* Ag<sub>6</sub>NbS<sub>8</sub>Ta [#115]: r²SCAN+rVV10 bulk-to-shear modulus ratio 2.39, compressional wave velocity 3.01 km/s, transverse elastic wave velocity v<sub>t</sub> 1.56 km/s, average speed of sound 1.75 km/s, Debye characteristic temperature 173 K, minimum lattice thermal conductivity 0.38 W/mK
* AgCl<sub>7</sub>Cs<sub>2</sub> [#139]: r²SCAN+rVV10 bulk-to-shear modulus ratio 2.32, compressional wave velocity 2.92 km/s, transverse elastic wave velocity v<sub>t</sub> 1.53 km/s, average speed of sound 1.71 km/s, Debye characteristic temperature 164 K, minimum lattice thermal conductivity 0.35 W/mK
* HfIrPd2 [P4/mmm]: DFT-r2SCAN (remark: metallic, and in good metals electrons carry most of the heat) bulk-to-shear modulus ratio 2.13, compressional wave velocity 4.87 km/s, transverse elastic wave velocity v<sub>t</sub> 2.62 km/s, average speed of sound 2.92 km/s, Debye characteristic temperature 348 K, minimum lattice thermal conductivity 0.90 W/mK
* H<sub>4</sub>KLiN<sub>2</sub> [#62]: r²SCAN+rVV10 bulk-to-shear modulus ratio 1.82, compressional wave velocity 5.21 km/s, transverse elastic wave velocity v<sub>t</sub> 2.93 km/s, average speed of sound 3.26 km/s, Debye characteristic temperature 460 K, minimum lattice thermal conductivity 1.4 W/mK
* Ga<sub>3</sub>PtSr<sub>2</sub> [#187]: DFT-r2SCAN (remark: metallic, and in good metals electrons carry most of the heat) bulk-to-shear modulus ratio 2.06, compressional wave velocity 3.78 km/s, transverse elastic wave velocity v<sub>t</sub> 2.05 km/s, average speed of sound 2.29 km/s, Debye characteristic temperature 233 K, minimum lattice thermal conductivity 0.51 W/mK
* CaGe<sub>4</sub>Rh<sub>4</sub>Y [#123]: DFT-r2SCAN (remark: metallic, and in good metals electrons carry most of the heat) bulk-to-shear modulus ratio 1.91, compressional wave velocity 5.28 km/s, transverse elastic wave velocity v<sub>t</sub> 2.93 km/s, average speed of sound 3.27 km/s, Debye characteristic temperature 374 K, minimum lattice thermal conductivity 0.92 W/mK
* yttrium oxyborate [#36]: DFT-r2SCAN bulk-to-shear modulus ratio 2.08, compressional wave velocity 6.90 km/s, transverse elastic wave velocity v<sub>t</sub> 3.74 km/s, average speed of sound 4.17 km/s, Debye characteristic temperature 540 K, minimum lattice thermal conductivity 1.5 W/mK
* RhBO3 [R-3c]: DFT-r2SCAN bulk-to-shear modulus ratio 1.95, compressional wave velocity 8.08 km/s, transverse elastic wave velocity v<sub>t</sub> 4.46 km/s, average speed of sound 4.97 km/s, Debye characteristic temperature 711 K, minimum lattice thermal conductivity 2.2 W/mK